C12H14CaN8 [P21/c] by r2SCAN+rVV10 → enthalpy of formation -0.2 eV per atom